At the ωB97M-V/C-PCM//B3LYP-D4 with no outer waters and a literature proton hydration energy level, the aqueous half-reaction [Co(C4H4O6)(H2O)4]⁺ + e⁻ ⇌ [Co(C4H4O6)(H2O)3] + H2O (ligand, in any protonation state: L-tartrate) (remark: the same calculation in ωB97M-V/SMD missed its lab check) shows a standard redox potential (vs. SHE) of 1.98 V.
At the r2SCAN+rVV10 on rescaled PBEsol geometries level, the (650) surface of Cu (Fm-3m) (unreconstructed, vicinal to (110)) (remark: not checked against measurements) shows a surface energy per unit area of 2.14 J/m2. As measured, Cu (Fm-3m) has a mean surface energy of 1.65 J/m².
At the ωB97M-V//r2SCAN+rVV10 level, the reaction Mg* + In(CH3)3(g) → [1 In in Mg's place, with 1 CH3 adsorbed]* + Mg(CH3)2(g) at a top Mg atom (originally bonded to 5 O) on bare (100) facet of MgO (cell area 1.41 nm²) (remark: not checked against measurements) shows a ΔE_conv of 2.21 eV.
According to DFT-HSE06, a Li interstitial in B-Nb2O5 (C2/c) (remark: a lower state may be missing; a less sure level; may be too deep; the host's gap is unsure; this method missed its lab check) has a donor level (+/0) above E_v of 4.04 eV and a donor level (+/0) below E_c of 0.13 eV.